Computed values

Formula & Space group & Functional & Result \\
\hline
Rb$_2$PO$_3$ & #12 & HSE06 & theoretical direct gap E$_g$^dir 5.70 eV; theoretical band gap in the presence of spin-orbit coupling 5.40 eV \\
CdGaCrO$_4$ & #74 & r2SCAN+U & theoretical direct gap E$_g$^dir 2.29 eV \\
MgTiTeO$_6$ & #163 & HSE06 & theoretical direct gap E$_g$^dir 4.29 eV; theoretical band gap in the presence of spin-orbit coupling 4.24 eV; theoretical minimum direct band gap with spin-orbit coupling 4.29 eV \\
TlCuNpBr6 & P-31c & r2SCAN+U+rVV10 & theoretical direct gap E$_g$^dir 0.78 eV; theoretical band gap in the presence of spin-orbit coupling 0.73 eV \\
Cs$_2$MgSiS$_4$ & #70 & HSE06 & theoretical direct gap E$_g$^dir 4.32 eV; theoretical band gap in the presence of spin-orbit coupling 4.33 eV \\
Na$_2$Cr$_2$HfS$_6$ & #12 & r²SCAN & theoretical direct gap E$_g$^dir 1.96 eV; theoretical band gap in the presence of spin-orbit coupling 1.89 eV \\
SbAt$_3$Br$_2$Cl$_6$ & #2 & r2SCAN+rVV10 & theoretical direct gap E$_g$^dir 0.95 eV; theoretical band gap in the presence of spin-orbit coupling 0.69 eV; theoretical minimum direct band gap with spin-orbit coupling 0.71 eV \\
Na$_2$PtRh$_2$O$_6$ & #12 & HSE06 & theoretical direct gap E$_g$^dir 3.20 eV; theoretical band gap in the presence of spin-orbit coupling 3.06 eV; theoretical minimum direct band gap with spin-orbit coupling 3.24 eV \\